First-principles data

When cubic Al3Co [Pm-3m] (uniaxial strain ε = +2.4% along [111]) is calculated with SCAN, the electronic DOS in a window of about ±0.2 eV centered on the Fermi energy is 0.348 states/eV per atom.

We ran DFT-PBEsol on Cd2Ge2S3Te [Pmmm] and found that its electronic DOS in a window of about ±0.2 eV centered on the Fermi energy is 0.122 states/eV per atom.

When orthorhombic NiPtSi2 [Pmn2_1] is calculated with DFT-PBE, the electronic DOS in a window of about ±0.2 eV centered on the Fermi energy is 0.293 states/eV per atom.

We ran DFT-PBEsol on tetragonal FeMnNi6 [P4/mmm] (biaxial ε_∥ = -2%, (001) plane) and found that its electronic DOS in a window of about ±0.2 eV centered on the Fermi energy is 0.769 states/eV per atom, its electron spin polarization in an energy window around E_F is -31.94 %, its largest atomic spin magnetic moment is 3.154 μ_B, its energy difference ΔE with respect to the unstrained lattice is 8.199 meV/atom and its ⟨σ_∥⟩ (tension positive) is -6.403 GPa.

When cubic Au2InSn [F-43m] (fixed AgAu2Sn cell) is calculated with DFT-PBE, the electronic DOS in a window of about ±0.2 eV centered on the Fermi energy is 0.458 states/eV per atom and the mean Fermi speed is 11.17 10⁵ m/s.

When rhombohedral Ga2GeIn2Te5 [R3m] (biaxial ε_∥ = -1%, (0001) plane) is calculated with DFT-PBEsol, the electronic DOS in a window of about ±0.2 eV centered on the Fermi energy is 0.413 states/eV per atom and the ⟨σ_∥⟩ (tension positive) is -0.657 GPa.

We ran DFT-PBEsol on orthorhombic CoGePtSi [Pmn2_1] and found that its electronic DOS in a window of about ±0.2 eV centered on the Fermi energy is 0.270 states/eV per atom.

We ran GFN1-xTB (tight binding) on trigonal titanium(IV) sulfide [P-3m1] (+3% biaxial strain in (0001), no Poisson relaxation) (remark: doubtful: it relaxed to a cell whose proportions differ from the given one's by over 8%) and found that its electronic DOS in a window of about ±0.2 eV centered on the Fermi energy is 0.446 states/eV per atom, its mean Fermi speed is 0.958 10⁵ m/s, its energy difference ΔE with respect to the unstrained lattice is 13.00 meV/atom and its ⟨σ_∥⟩ (tension positive) is 3.662 GPa.